van der Waals heterostructure of monolayer GaS on polar monolayer Ga$_2$S$_3$ (α-In$_2$Se$_3$ structure), 1×1 on 1×1, polar layer lattice-matched by strain and polarized toward GaS, contact on its tetrahedral side by optB86b-vdW (remark: not checked against measurements) → conduction-band minimum (CBM) energy of GaS, with the vacuum level below the polar layer set to zero -5.395 eV